Simulation summary

1. tetragonal Na4OBr2 [I4/mmm, tetragonal], (001)-oriented surface, 21.8 Å film: SevenNet-l3i5 (machine-learned potential) surface energy γ 0.1 J/m2
2. monoclinic Fe2SbAsS2 [Pc, monoclinic], (010)-oriented surface, 11.6 Å film: LDA (remark: doubtful: it includes the strain energy of another functional's geometry) surface energy γ 1.4 J/m2
3. zincblende cadmium sulfide, (110)-oriented surface, 12.6 Å film: LDA surface energy γ 0.6 J/m2
4. BiSbI6, sheet: SCAN (remark: doubtful: it includes the strain energy of another functional's geometry) formation energy per atom -0.6 eV/atom
5. orthorhombic ordered Si0.5Ge0.5 [Imm2, orthorhombic], (010)-oriented surface, 6.5 Å film, hydrogen-capped: PBE valence band maximum below the vacuum level 4.6 eV
6. trigonal AlB2P3 [P3m1, trigonal], (11-20)-oriented surface, 5.1 Å film: PBE workfunction 5.3 eV
7. orthorhombic ordered TiSe0.5S0.5 [Imm2, orthorhombic], (100)-oriented surface, 5.0 Å film: PBE average nearest-neighbour interatomic distance 2.474 Å, slab thickness d between the centres of the outermost atoms 4.150 Å, shortest interatomic contact 2.421 Å
8. monoclinic hafnium titanium tantalum silicide (HfTi2TaSi8) [Pm, monoclinic], magnesium-on-titanium substitution (site 2 of 2), 1 in 4: PET-MAD-S 1.6 (machine-learned potential) substitution energy E_sub 2.8 eV